First-principles data

| Compound | Space group | Case | Functional | Remark | Result |
|---|---|---|---|---|---|
| gaseous Si(NMe2)2(OiPr) | - | name: bis(dimethylamido)(isopropoxo)silicon | B2GP-PLYP-D3(BJ)//ωB97X-D3(BJ) | not checked against measurements | first vertical ionization energy 6.60 eV; adiabatic IE 5.08 eV; E(neutral) − E(anion) with both at the neutral equilibrium geometry 0.23 eV; EA_ad 1.06 eV; anion vertical electron detachment energy (VEDE) 1.75 eV |
| HBr/Co(0001), clean surface | - | coverage 1.19 per nm², reacted: split into Br (on Co) and H (on Co), 1 Br-H bond opened | rev-vdW-DF2 | the same calculation in r2SCAN+rVV10 missed its lab check; other products may be lower | adsorption energy with surface reaction, referenced to the gas-phase molecule (exothermic negative) -2.29 eV |
| Ti_i in amorphous TaC | - | atom relaxed after insertion at the largest voids, unweighted mean over sites | r²SCAN | a learned potential made the glass | atoms-in-molecules (AIM) charge on Ti in its relaxed site 1.48 e; V_Bader(Ti) at the energy minimum 9.5 Å³; magnetic moment of Ti at rest 0.0 μ_B; relaxed NN distance around Ti 2.07 Å |
| amorphous InGaZnO₄ quenched at 3 K/ps | - | O atom (bonded to 2 In, 1 Ga and 1 Zn; 2.36 Å from the defect) at an O vacancy holding one H (charge -1; as H on metal; the missing O was bonded to 2 In and 1 Ga; nearest metals Ga at 1.7 Å, In at 1.8 Å, In at 2.2 Å, Ga at 3.3 Å and Zn at 3.5 Å) | r²SCAN | not checked against measurements; a learned potential made the glass; it may ionize in a larger cell; metals trap two of the electrons, and in HSE06 such forms are almost never as stable as charge +1; without the cell's charged background, about 0.2 eV higher per unit of positive charge; with the core hole its sign may differ | O 1s binding energy shift in the initial-state approximation, relative to the O mean in the pristine film -0.06 eV; initial-state O 1s core-level binding energy shift relative to the same atom in the defect-free structure -0.02 eV |
| porous organosilicate glass (SiCOH) with a CH3:Si ratio of 2:3 (Si₂₇C₁₈O₄₅H₅₄ model) | - | reaction Si-CH3 + H2 → Si-H + CH4 of one molecule with one Si-CH3 bond, a single 1.83 Å bond, picked for its low product energy, between the attacked Si (bound to 3 O, 1 C) and the leaving C (bound to 3 H, 1 Si, angles to the bond 110°, 110°, 111°) | PBE0-D3(BJ) on r²SCAN+rVV10 geometries | barely checked against measurements; the glass is a bond-switching model; other bonds change too; probably about 0.2 eV too low, to judge by coupled cluster on molecules | E(TS) − E(free molecule) − E(empty glass) 2.99 eV; ΔE‡ relative to the molecule's lowest minimum beside the bond 2.72 eV |
| hafnium zirconium oxide HfZrO₄ | P2₁ | point defect Ta_Hf, ordered alloy | r²SCAN | the spin is unsure | number of unpaired electrons (q = +1) 0.0; number of unpaired electrons (q = 0) 1; number of unpaired electrons (q = -1) 2; number of unpaired electrons (q = -2) 1; number of unpaired electrons (q = -3) 0.0; on-site magnetic moment of Ta in the 0 charge state, integrated over the PAW sphere 0.59 μ_B |
| gas-phase dissociation Et2S → CH3CHSCH2CH3 + H | - | parent molecule: diethyl sulfide | B2GP-PLYP-D3(BJ)//ωB97X-D3(BJ) | not checked against measurements | bond dissociation energy at 0 K 3.81 eV |
| gas-phase reaction RhCp(CO)(OH2) → RhCp(CO) + H2O | - | - | PBE0-D3(BJ) | - | Rh-O bond length to the leaving ligand in the reactant 2.206 Å; overall Wiberg-Mayer bond order between the leaving ligand and the rest of the complex 0.25; k_rel (relaxed force constant) of the bond undergoing dissociation 88 N/m; sum of Bader atomic charges over the leaving ligand in the reactant 0.08 e; bond snapping energy (electronic, unrelaxed fragments) 82 kJ mol⁻¹ |